Calculated properties

La3SnSi (Cmmm) was studied in r2SCAN+rVV10, where its ρ equals 6.09 g/cm^3, its decomposition energy (negative if stable) equals 52 meV/atom, its E_coh per atom equals 4.96 eV per atom and its density of states at the Fermi energy equals 0.73 per eV per atom.
Within r²SCAN, Sc12ZrAl3 (P4/mmm) is found to have a ρ of 3.28 g/cm^3, a decomposition energy (negative if stable) of 52 meV/atom, an E_coh per atom of 4.22 eV per atom and a density of states at the Fermi energy of 0.84 per eV per atom.